At the optB88-vdW//rev-vdW-DF2 level, the decomposition of surface-bound CHCHCHCHCC to surface-bound CHCCHCHCC and hydrogen adatom on Mo(110) (remark: the same calculation in rev-vdW-DF2 missed its lab check) shows an activation barrier from the adsorbed reactant of 0.28 eV.